First-principles data

We ran r2SCANh on BiTh2ON (space group P3m1) and found that its volume is 22.0 Å³/atom. When VLa$_2$Te$_4$ (space group Pbam, orthorhombic) is calculated with DFT-PBE, the density is 6.14 g/cm³, the energy above competing phases is 106 meV/atom, the cohesive energy is 4.49 eV/atom and the states at Fermi level is 0.20 per eV per atom. We ran DFT-r2SCAN on monoclinic Cu2GeS3 (space group Cc) and found that its magnetic moment is 0.00 μB/atom. We ran DFT-PBE on GaIrTa (space group P6$_3$/mmc, hexagonal) and found that its formation energy is -0.46 eV/atom.